Task: estimate the r2SCAN meta-GGA result for the (001) surface of Ti3Ga2N [P4_132, #213] (5.1 Å film).
Answer: mean density of states in a window of roughly ±0.2 eV centred on EF 0.776 states/eV per atom